TaSn$_4$S$_5$Se$_5$ (Cm, monoclinic), free-standing 2D crystal, 1 layer thick
functional: rVV10
cleavage energy E$_{cl}$: 0.35 J/m2

ScAgSe$_2$(10$\bar{1}$0) surface (P$\bar{3}$m1, trigonal), 6.7 Å thick film
functional: r2SCAN
γ$_{surf}$: 0.56 J/m2